Computed values

Calculations on Tl(IO$_{3}$)(SeO$_{4}$) (P$\bar{1}$) with r²SCAN+rVV10 yield a formation energy per atom of -0.59 eV/atom.
With PBEsol, we obtain for the (101) ordered Ge$_{0.5}$Si$_{0.5}$O$_{2}$ surface (C222$_{1}$) an E$_{surf}$ of 1.18 J m⁻².
Calculations on Na$_{2}$ScInS$_{4}$ (P2/m) with r²SCAN yield a formation energy per atom of -1.54 eV/atom.
With a learned potential, on slabs that it relaxed and DFT didn't, we obtain for CoSn$_{8}$ (P$\bar{6}$2m) (face: (0 0 1)) an average surface energy of the equilibrium crystal shape from slabs relaxed with a machine-learned potential rather than DFT of 0.56 J m⁻², an area fraction of the dominant facet family in the Wulff shape (MLIP-relaxed slabs, no DFT relaxation) of 47 %, an equilibrium morphology flatness from MLFF-optimised slabs without DFT re-optimisation of 1, an elongation of the equilibrium crystal shape from slabs relaxed with a machine-learned potential rather than DFT of 1.48, a Wulff particle sphericity Ψ (surface slabs relaxed by a machine-learning force field, not DFT) of 0.94 and a Wulff area fraction of {001} from slabs relaxed with a machine-learned potential and not with DFT of 4 %.
In experiments on RuAl2 (Fddd), the density is 6.206 g/cm³ (X-ray). With r²SCAN, we obtain for RuAl$_{2}$ (P6$_{2}$22) a density of 6.23 g/cm³ and a cohesive energy of the solid of 5.24 eV/atom.
Calculations on Mg15Hf15VRuB64 (P6/mmm) with r²SCAN yield a density of 6.94 g/cm³, an E$_{compound}$ − E$_{competing}$ phases of 38 meV atom⁻¹, a cohesive energy of the solid of 6.09 eV/atom and a density of states at the Fermi level of 0.13 per eV per atom.
With r²SCAN+rVV10, we obtain for the rhombohedral BaO2Y(01-12) surface (R-3m) an E$_{surf}$ of 0.82 J m⁻².
With PBEsol, we obtain for Ti$_{7}$In$_{2}$B$_{12}$ (P$\bar{6}$m2) a density of 5.45 g/cm³, an E$_{compound}$ − E$_{competing}$ phases of 22 meV atom⁻¹ and a density of states at the Fermi level of 0.28 per eV per atom.
With r²SCAN+U, we obtain for BaSrLaFe$_{2}$O$_{6}$F (P4/nmm) a total magnetic moment per atom of 0.00 μ_B/atom.
Calculations on cubic antiperovskite Ni$_{3}$CuN with r²SCAN yield a bulk modulus of 219 GPa.
With r²SCAN, we obtain for the (10-12) surface of MgPt3B2 (P6222) an E$_{surf}$ of 1.43 J m⁻².
Calculations on Ba$_{11}$Bi$_{4}$Te$_{5}$ (Cc) with r²SCAN+rVV10 yield a formation energy per atom of -1.62 eV/atom.
Calculations on Ni$_{17}$Rh$_{2}$O$_{20}$ (P$\bar{1}$) with r²SCAN+U yield an average volume per atom of 9.5 Å³/atom.
With r²SCAN+rVV10, we obtain for Tl5GaS4 (Pmmn) a total magnetic moment per atom of 0.00 μ_B/atom.
With r²SCAN, we obtain for Nb7Ru6B8 (Immm) (remark: the magnetic order is undecided) a max. atomic moment of 0.64 μB, a magnetization of 0.06 T, a magnitude of the spin polarization at the Fermi level of 3 % and a FM stabilisation energy against the most favourable competing order of -3 meV per magnetic atom.
With DD-RSH-CAM with spin-orbit coupling, we obtain for Zn2InGaO5 (P63/mmc) a calculated bandgap difference (lowest direct − fundamental, DD-RSH-CAM) of 0.00 eV.